Calculated properties

F-terminated amorphous HfO2 (6.7 F nm⁻²), reaction F* + HfCl4 → Cl* + HfFCl3 at a full inhibitor layer of aniline (bound by aniline → aniline*; 3.3 per nm²), less one molecule per cell,, surface cell area 1.19 nm² by r²SCAN+rVV10 (remark: one patch of a glass that a learned potential made; the slab has a lower form) → QTAIM charge of the reacting F atom at the transition state -0.80 e, QTAIM charge of the reacting Cl atom at the transition state -0.68 e